formula, space group, theory, Vzz(In) [×10²¹ V/m²], indium electric field gradient (EFG) asymmetry parameter, abs(CQ) for In [MHz], maximum indium nuclear quadrupole resonance (NQR) frequency [MHz], Vzz(Cr) [×10²¹ V/m²], chromium electric field gradient (EFG) asymmetry parameter
InCrTe4, C2/m, r2SCAN+rVV10, -3.49, 0.16, 65.1, 10.8, 1.19, 0.06